rev-vdW-DF2 predicts that N$_2$H$_4$ on Mo(110) with 7.1 preadsorbed CO per nm² (in-plane cell area 1.12 nm²) has a shortest N–Mo bond length between adsorbate and surface of 2.27 Å, a N–H bond length in the adsorbate of 1.03 Å and an intra-adsorbate N–N bond length of 1.47 Å.